Ba-Pt compound BaPt5 (P6/mmm, no. 191), +0.75% biaxial strain in the (0001) plane; r2SCAN; a-axis length 5.625 Å; c 4.287 Å; ρ 15.73 g/cm3; average nearest-neighbour interatomic distance 2.782 Å; smallest first-neighbour distance of platinum 2.689 Å; maximum first-shell bond length around platinum 2.813 Å; vs experimental value: unstrained BaPt5 (CaCu5 type, P6/mmm): a = 5.505, c = 4.337 Å (X-ray powder diffraction), density 16.21 g/cm³ (X-ray density, X-ray powder diffraction)
MnFeAlAs (P21); PBEsol; a-axis length 4.624 Å; lattice constant b 4.643 Å; c 4.677 Å; ρ 7.043 g/cm3; average nearest-neighbour interatomic distance 2.349 Å; conventional-cell β 92.94 °
Ti-V-Ag compound Ti5V2Ag21 (P-3m1, no. 164); PBE; a-axis length 5.896 Å; c 16.51 Å
Mg4Se3Te (P3m1), +1.6% uniaxial strain along [1-100]; PBEsol; a-axis length 4.349 Å; c 13.80 Å; ρ 3.431 g/cm3; average nearest-neighbour interatomic distance 2.596 Å; smallest first-neighbour distance of magnesium 2.575 Å; maximum first-shell bond length around magnesium 2.798 Å
B2 NiMn, at 1.5 GPa; PBEsol; a-axis length 2.861 Å; ρ 8.056 g/cm3; average nearest-neighbour interatomic distance 2.478 Å; ⟨dNN⟩ (Mn site, 8-fold coordination) 2.478 Å; vs experimental value: NiMn (β, cubic, Pm-3m) at ambient pressure: a = 2.97 Å (powder, precipitate isolated from aged Fe-Ni-Mn martensite, X-ray diffraction)
Na2LiClBr2 (P3m1, no. 156); PBE; a-axis length 4.056 Å; c 10.03 Å; ρ 2.883 g/cm3; average nearest-neighbour interatomic distance 2.838 Å; smallest first-neighbour distance of chlorine 2.744 Å; maximum first-shell bond length around chlorine 2.850 Å
tantalum niobium oxide (TaNb3O8) (Cmmm, no. 65); r2SCAN; a-axis length 6.871 Å; lattice constant b 6.974 Å; c 5.919 Å; ρ 6.880 g/cm3; average nearest-neighbour interatomic distance 1.997 Å; smallest first-neighbour distance of niobium 1.943 Å
lead zirconium niobium oxide (Pb2ZrNbO6) (P4mm, no. 99), -1.2% biaxial strain in the (001) plane; r2SCAN; a-axis length 5.732 Å; c 4.291 Å; ρ 8.179 g/cm3; average nearest-neighbour interatomic distance 2.081 Å; smallest first-neighbour distance of lead 2.538 Å; maximum first-shell bond length around lead 2.538 Å
Ni-Ru compound NiRu (R-3m, no. 166), +2.4% biaxial strain in the (0001) plane; PBEsol; a-axis length 2.668 Å; c 24.35 Å; ρ 10.60 g/cm3; average nearest-neighbour interatomic distance 2.514 Å; smallest first-neighbour distance of ruthenium 2.566 Å; maximum first-shell bond length around ruthenium 2.668 Å
wurtzite boron nitride, +1.2% biaxial strain in the (0001) plane; PBE; a-axis length 2.584 Å; c 4.217 Å; ρ 3.381 g/cm3; average nearest-neighbour interatomic distance 1.580 Å; smallest first-neighbour distance of nitrogen 1.580 Å; maximum first-shell bond length around nitrogen 1.582 Å; vs experimental value: unstrained BN (wurtzite, P63mc): a = 2.553, c = 4.228 Å (XRD), density 3.48 g/cm³ (300 K)
WMo3O12 (Pm), -0.5% biaxial strain in the (001) plane; rev-vdW-DF2; a-axis length 3.849 Å; lattice constant b 3.703 Å; c 14.29 Å; ρ 5.413 g/cm3; average nearest-neighbour interatomic distance 1.777 Å; smallest first-neighbour distance of tungsten 1.710 Å
strontium ruthenium tin oxide (Sr2RuSnO6) (I4/m, no. 87); PBE (remark: not the ground state); a-axis length 5.676 Å; c 8.195 Å; ρ 6.177 g/cm3; average nearest-neighbour interatomic distance 2.132 Å
cubic perovskite lead metastannate (Pm-3m, no. 221); PBE; a-axis length 4.130 Å; ρ 8.811 g/cm3; average nearest-neighbour interatomic distance 2.236 Å; vs experimental value: PbSnO3 (phase not stated): density 8.1 g/cm³
Pb3C2Ge (Cmc2_1, no. 36), at 2 GPa; PBEsol; a-axis length 3.600 Å; lattice constant b 23.84 Å; c 5.917 Å; ρ 9.393 g/cm3; average nearest-neighbour interatomic distance 2.346 Å; smallest first-neighbour distance of carbon 2.241 Å
tantalum tungsten carbide (Ta5WC6) (Cmmm, no. 65); PBE; a-axis length 4.454 Å; lattice constant b 13.39 Å; c 4.455 Å; ρ 14.51 g/cm3; average nearest-neighbour interatomic distance 2.222 Å
barium iron tantalate (Ba2FeTaO6) (P4/mmm, no. 123); PBEsol; a-axis length 3.987 Å; c 8.314 Å; ρ 7.631 g/cm3; average nearest-neighbour interatomic distance 2.136 Å
delta-AuSn (P63/mmc), +1% uniaxial strain along [1-100]; PBE; a-axis length 4.438 Å; c 5.655 Å; ρ 10.97 g/cm3; average nearest-neighbour interatomic distance 2.871 Å; smallest first-neighbour distance of tin 2.915 Å; maximum first-shell bond length around tin 2.918 Å; vs experimental value: unstrained AuSn (NiAs type, P63/mmc): a = 4.31, c = 5.51 Å; unstrained AuSn (δ, NiAs type, P63/mmc): density 11.74 g/cm³
titanium platinum silicide (Ti3PtSi4) (Pm, no. 6), -1% biaxial strain in the (001) plane; PBEsol; a-axis length 4.874 Å; lattice constant b 3.678 Å; c 6.424 Å; ρ 6.505 g/cm3; average nearest-neighbour interatomic distance 2.447 Å; smallest first-neighbour distance of silicon 2.410 Å
tin silicide (SnSi11) (Cm, no. 8), at 8 GPa; r2SCAN; a-axis length 10.58 Å; lattice constant b 3.777 Å; c 12.64 Å; ρ 2.812 g/cm3; average nearest-neighbour interatomic distance 2.293 Å; smallest first-neighbour distance of tin 2.463 Å
Sn2Mo2S7Se (P3m1, no. 156), +1% uniaxial strain along [11-20]; PBE+D3(BJ); a-axis length 3.369 Å; c 24.09 Å; ρ 5.106 g/cm3; average nearest-neighbour interatomic distance 2.511 Å; smallest first-neighbour distance of molybdenum 2.450 Å; maximum first-shell bond length around molybdenum 2.463 Å
hafnium niobium nitride (HfNbN2) (P-6m2, no. 187), +1% biaxial strain in the (0001) plane; PBE; a-axis length 3.084 Å; c 5.532 Å; ρ 10.91 g/cm3; average nearest-neighbour interatomic distance 2.243 Å; smallest first-neighbour distance of hafnium 2.277 Å; maximum first-shell bond length around hafnium 2.277 Å
vanadium ruthenium cobalt silicide (V3RuCo2Si3) (Imm2, no. 44), +2.4% biaxial strain in the (001) plane; PBEsol; a-axis length 3.957 Å; lattice constant b 12.20 Å; c 5.295 Å; ρ 5.922 g/cm3; average nearest-neighbour interatomic distance 2.356 Å; smallest first-neighbour distance of ruthenium 2.330 Å
CuZn3SbO6 (R-3c, no. 167); PBEsol; a-axis length 9.036 Å; c 11.27 Å; ρ 5.972 g/cm3; average nearest-neighbour interatomic distance 1.983 Å
Al2PSb (R3m), -2% uniaxial strain along [0001]; PBE; a-axis length 4.159 Å; c 19.99 Å; ρ 3.439 g/cm3; average nearest-neighbour interatomic distance 2.455 Å; smallest first-neighbour distance of antimony 2.602 Å; maximum first-shell bond length around antimony 2.649 Å